C2H9MnNO7P2 [Cc] was studied in r2SCAN+U+rVV10, where its mean Bader basin volume (N) equals 9.8 Å³, its mean Bader basin volume (H) equals 3.4 Å³, its mean Bader basin volume (Mn) equals 10.2 Å³, its mean Bader basin volume (C) equals 9.6 Å³, its mean Bader basin volume (P) equals 3.4 Å³ and its mean Bader basin volume (O) equals 16.0 Å³. Na3 S8 Sc3 Ti1 [R-3m, no. 166] was studied in r2SCAN shifted to the HSE06 gap, where its refractive index at long wavelengths equals 2.49, its electronic permittivity equals 6.18, its refractive index at 589 nm equals 2.95, its birefringence at long wavelengths equals 0.288, its birefringence at 589 nm equals 0.682 and its onset of direct absorption at 1 per μm equals 2.05 eV. Within r2SCAN+rVV10, Nb1 S4 Ta1 [Pm, no. 6] is found to have a field gradient Vzz (Ta) of -18.1 ×10²¹ V/m², a field gradient's asymmetry (Ta) of 0.03, a quadrupole coupling size (Ta) of 1387 MHz, a highest NQR line (Ta) of 297 MHz, a field gradient Vzz (Nb) of -7.46 ×10²¹ V/m² and a field gradient's asymmetry (Nb) of 0.17. Within r2SCAN, Co1 Pt3 [R-3m, no. 166] is found to have an absorption of a small sphere in water (400 to 700 nm) of 12 μm²/μm³ and an absorption of a small sphere in water (700 to 1350 nm) of 2.5 μm²/μm³. Within r2SCAN, Al6 Au1 Cu1 Y2 [P4mm, no. 99] is found to have a plasma frequency of 4.16 eV, a rms Fermi velocity of 7.06 ×10⁵ m/s, a resistivity times mean free path of 21.7 ×10⁻¹⁶ Ω m², a lowest plasma frequency of 3.21 eV, a highest plasma frequency of 4.56 eV and a resistivity times mean free path along best axis of 18.9 ×10⁻¹⁶ Ω m². Within r2SCAN, Fe3 Ir1 Sc2 [P6$_3$/mmc, no. 194] is found to have a bulk modulus of 128 GPa. Within r2SCAN, Ge1 La1 O1 Pt1 [P4/nmm, no. 129] is found to have a wavelength (dip in reflectance) of 720 nm and a reflectance (dip in reflectance) of 27 %. Within r2SCAN+rVV10, Li3 Sm1 Te3 [R-3, no. 148] is found to have a mean Bader charge (Li) of 0.88 e, a mean Bader charge (Sm) of 1.78 e and a mean Bader charge (Te) of -1.47 e. Within r2SCAN+rVV10, Ca1 P1 S4 [P-1, no. 2] is found to have a bulk over shear modulus of 2.06, a longitudinal sound speed of 3.55 km/s, a transverse sound speed of 1.93 km/s, a mean sound speed of 2.15 km/s, a Debye temperature of 219 K and a minimum lattice thermal conductivity of 0.48 W/(m K). Within r2SCAN, La2RhPd3Ga4 [P-4m2] is found to have a formation energy of -0.9 eV/atom. Within r2SCAN+rVV10, As2 K3 Nd1 S8 [C2/c, no. 15] is found to have a shear modulus of 10.6 GPa, a Young's modulus of 26.8 GPa, a Poisson ratio of 0.26, a density of 2.91 g/cm³, a hydrostatic bulk modulus of 17.6 GPa and a universal anisotropy index of 0.65. C$_{10}$H$_8$I$_2$N$_2$Pd [C2/c, no. 15] was studied in r2SCAN+rVV10, where its formation energy equals 0.0 eV/atom. Within r2SCAN, BaMgAgAl2 [Imm2] is found to have an absorption of a small sphere in water (400 to 700 nm) of 18 μm²/μm³ and an absorption of a small sphere in water (700 to 1350 nm) of 6.0 μm²/μm³. Al6 Ga2 Zr1 [C2/m, no. 12] was studied in r2SCAN, where its width of hyperbolic range equals 0.00 eV and its mean interband ε2 from 800 to 2500 nm equals 69. C15H13N3O5 [P-1] was studied in r2SCAN+rVV10, where its electrons per atom (filled shells, C 2p) equals 2.7, its band centre from the valence band top (filled shells, C 2p) equals -5.28 eV, its electrons per atom (filled shells, H 1s) equals 0.6, its band centre from the valence band top (filled shells, H 1s) equals -6.40 eV, its electrons per atom (filled shells, O 2p) equals 4.5 and its band centre from the valence band top (filled shells, O 2p) equals -4.85 eV. Within r2SCAN, B4 La1 Ru1 [Pbam, no. 55] is found to have a nearest neighbours (B–B) of 1.70 Å, a nearest neighbours (Ru–B) of 2.30 Å and a nearest neighbours (La–B) of 2.76 Å. Within r2SCAN, Au2 In3 La1 [C2/m, no. 12] is found to have a plasma frequency of 3.26 eV, a rms Fermi velocity of 5.51 ×10⁵ m/s, a resistivity times mean free path of 27.6 ×10⁻¹⁶ Ω m², a lowest plasma frequency of 2.35 eV, a highest plasma frequency of 4.11 eV and a resistivity times mean free path along best axis of 17.5 ×10⁻¹⁶ Ω m². Within r2SCAN+rVV10, C$_{12}$H$_{19}$N$_5$O$_2$ [P-1, no. 2] is found to have a bulk modulus of 16 GPa. H4 La2 S1 [R-3m, no. 166] was studied in r2SCAN, where its electron mass (in the ab plane) equals 3.8 m_e and its electron mass (along c) equals 0.45 m_e. C$_{12}$H$_{10}$N$_2$S$_6$ [P-1, no. 2] was studied in r2SCAN+rVV10, where its mean Bader charge (C) equals 0.05 e, its mean Bader charge (H) equals 0.04 e, its mean Bader charge (N) equals -1.21 e and its mean Bader charge (S) equals 0.24 e. Within r2SCAN, InTiSe2 [R-3m] is found to have a reflectance (450 nm) of 29 %, a reflectance (550 nm) of 51 %, a reflectance (633 nm) of 55 % and a reflectance (650 nm) of 55 %. Within r2SCAN, BaMgPtAl [R3m] is found to have a permittivity at 633 nm (ε1) of -8.3 and a permittivity at 633 nm (ε2) of 10. O2 V1 [P-1, no. 2] was studied in r2SCAN+U shifted to the HSE06 gap, where its theoretical onset above band gap equals 0.14 eV, its onset of direct absorption at 10 per μm equals 2.45 eV, its direct absorption at 589 nm equals 0.00 per μm and its efficiency of an ideal solar cell 0.5 μm thick by direct absorption equals 15.1 %. Au1 Ca1 Ga4 [Cmcm, no. 63] was studied in r2SCAN, where its mean Bader charge (Ca) equals 1.37 e, its mean Bader charge (Au) equals -1.28 e and its mean Bader charge (Ga) equals -0.02 e.